Computed values

| Crystal | Space group | System | Method | Remark | Result | expt. |
|---|---|---|---|---|---|---|
| trigonal SrPb5Te6 | P-31m, no. 162 | - | SevenNet-l3i5 (machine-learned potential) | - | VRH shear modulus G 16.85 GPa; Young's modulus E in the Hill approximation 43.53 GPa; maximum zone-centre vibrational frequency of the computational cell 111.6 cm^-1; formation energy referenced to the P63/mmc phases of SrTe and PbTe 2.618 meV atom⁻¹; ν_VRH 0.291; longitudinal wave speed cL in a polycrystal 2.809 km/s | - |
| cubic MgAu2Sn | Fm-3m, no. 225 | (110) face, slab thickness = 7.1 Å | DFT-PBEsol | doubtful | average DOS within approximately ±0.2 eV of the Fermi level 0.312 states/eV per atom | - |
| Hf3ZrC4 | P4/mmm | Nb substituting for Hf (site 1 of 2), 1 in 12 | DFT-PBEsol | - | substitution energy E_sub 0.55 eV | - |
| tetragonal MnCo3 | I4/mmm, no. 139 | (100) face, slab thickness = 3.5 Å | DFT-PBEsol | - | net spin moment 2.32 μB/atom | - |
| orthorhombic Ta6WMo5 | Immm, no. 71 | (001) face, slab thickness = 6.8 Å | DFT-r2SCAN | - | specific surface energy 2.99 J m-2 | - |
| tetragonal ordered CdS0.8Te0.2 | I-4m2, no. 119 | Sb substitutional on Te, 1/5 substitution | DFT-HSE06 | doubtful | theoretical widest gap in the density of states around EF 0.767 eV | CdS0.8Te0.2 (alloy): optical gap = 2.0 eV (film, direct allowed transition, Tauc plot) |
| trigonal AlBNP | P3m1, no. 156 | (11-20) face, slab thickness = 4.7 Å | PET-OMat-S+D3(BJ) (machine-learned potential) | - | specific surface energy 1.73 J m-2 | - |
| tetragonal BaAg6P2 | P4/mmm, no. 123 | La substitutional on Ba, 1/4 substitution | DFT-HSE06 | - | average DOS within approximately ±0.4 eV of the Fermi level 0.252 states/eV per atom | - |
| Nb3In | Pm-3n | Pb substituting for In, 1 in 8 | DFT-PBEsol | - | average DOS within approximately ±0.4 eV of the Fermi level 1.292 states/eV per atom | - |
| rhombohedral ordered Sn0.1875Si0.3125Ge0.5 | R3m, no. 160 | - | HSE12s | - | average DOS within approximately ±0.4 eV of the Fermi level 0.025 states/eV per atom | - |
| orthorhombic lithium orthoniobate | Pmn21, no. 31 | - | SevenNet-0 (machine-learned potential) | - | VRH shear modulus G 27.64 GPa; Young's modulus E in the Hill approximation 71.43 GPa; ν_VRH 0.292; longitudinal wave speed cL in a polycrystal 5.502 km/s; isotropic aggregate VS 2.982 km/s; Debye temperature from elastic wave velocities 434.3 K | - |
| tetragonal tungstic oxide | P4/ncc, no. 130 | In substitutional on W, 1/8 substitution | M08-HX | doubtful: a missing or small moment may come from starting with too little spin, or none | theoretical widest gap in the density of states around EF 2.411 eV; M_tot per cell 0.000 μB; maximum site-projected spin moment 0.332 μB | undoped WO3 (P21/c): band gap = 2.7 eV |